Calculated properties

## CMn2 (space group Pnnm, no. 58)
r2SCAN-L results
N(E) within ~0.2 eV of EF: 0.497 states/eV per atom
spin polarisation of the electronic states near the Fermi level: -16.45 %
maximum local spin moment: 2.591 Bohr magnetons

## Co2FeGa (space group Fm-3m, no. 225)
r2SCAN+SOC results
N(E) within ~0.2 eV of EF: 0.393 states/eV per atom
maximum local spin moment: 2.920 Bohr magnetons
magnitude of the largest atomic orbital magnetic moment: 0.041 Bohr magnetons

## CoLu3O (space group R-3c, no. 167)
DFT (r2SCAN) results
N(E) within ~0.2 eV of EF: 0.851 states/eV per atom

## NiSi2Ti2 (space group P4/mbm, no. 127), in the Ti2IrSi2 lattice
hybrid DFT (HSE06) results
N(E) within ~0.2 eV of EF: 0.360 states/eV per atom

## Ta4W (space group C2/m, no. 12)
GAM results
N(E) within ~0.2 eV of EF: 1.055 states/eV per atom

## Zr3Ir2Cu (space group Cmmm), -3% uniaxial strain along [001]
DFT (r2SCAN) results
N(E) within ~0.2 eV of EF: 0.646 states/eV per atom
σ_uniaxial (tensile > 0): -2.868 GPa

## F2NiPt (space group R-3m, no. 166), (0001) in-plane biaxial strain of +1.2%
DFT (LDA) results
N(E) within ~0.2 eV of EF: 0.886 states/eV per atom
mean Fermi speed: 2.264 10⁵ m/s
spin polarisation of the electronic states near the Fermi level: 3.97 %
maximum local spin moment: 1.569 Bohr magnetons

## CsMnOSe (space group P4/nmm, no. 129)
DFT (LDA) results
remark: not the ground state
N(E) within ~0.2 eV of EF: 0.841 states/eV per atom
spin polarisation of the electronic states near the Fermi level: 98.16 %
maximum local spin moment: 3.648 Bohr magnetons

## In3S4 (space group Cmmm, no. 65), -2% [010] uniaxial strain
vdW-DF-cx results
N(E) within ~0.2 eV of EF: 0.139 states/eV per atom
σ_uniaxial (tensile > 0): -2.271 GPa

## Co2Fe3Pd2 (space group Cm, no. 8), in the Mn2Fe3Co2 lattice
hybrid DFT (HSE06) results
N(E) within ~0.2 eV of EF: 0.313 states/eV per atom
spin polarisation of the electronic states near the Fermi level: -44.40 %
maximum local spin moment: 3.051 Bohr magnetons

## Cl6In2RbTi (space group R3, no. 146), (0001) in-plane biaxial strain of +1.5%
DFT (r2SCAN) results
N(E) within ~0.2 eV of EF: 0.499 states/eV per atom
spin polarisation of the electronic states near the Fermi level: 100 %
maximum local spin moment: 0.815 Bohr magnetons

## NSr2 (space group R-3m, no. 166), in the Ca2N lattice
rev-vdW-DF2 results
N(E) within ~0.2 eV of EF: 0.359 states/eV per atom
mean Fermi speed: 4.243 10⁵ m/s